With DFT-PBEsol, we obtain for the tetragonal NiRu₂IrGe₂(001) surface [#115] (6.2 Å film) (remark: doubtful: it includes the strain energy of another functional's geometry) a specific surface energy of 1.69 J/m². Calculations on the orthorhombic Mo₅Nb(010) surface [#65] (8.9 Å film) with PET-OMAD-S (machine-learned potential) yield a specific surface energy of 2.85 J/m². With DFT-PBEsol, we obtain for the cubic BN(110) surface (16.6 Å film) (remark: doubtful: it includes the strain energy of another functional's geometry) a specific surface energy of 3.13 J/m². With DFT-PBEsol, we obtain for the (110) surface of TiTaGe2Si2 [F222] (6.3 Å film) a specific surface energy of 1.92 J/m². With PET-OMat-S (machine-learned potential), we obtain for the rock-salt TiN(001) surface [#225] (8.5 Å film) a specific surface energy of 1.10 J/m². Calculations on the monoclinic Bi₃Sb(010) surface [#8] (9.1 Å film) with DFT-PBE yield a specific surface energy of 0.28 J/m². Calculations on the hexagonal GaN(101̄0) surface (11.0 Å film) with r2SCAN+rVV10 (remark: doubtful: it includes the strain energy of another functional's geometry) yield a specific surface energy of 2.09 J/m². With DFT (LDA), we obtain for the C40 NbSi₂(0001) surface [#180] (10.9 Å film) (remark: doubtful: it includes the strain energy of another functional's geometry) a specific surface energy of 2.62 J/m².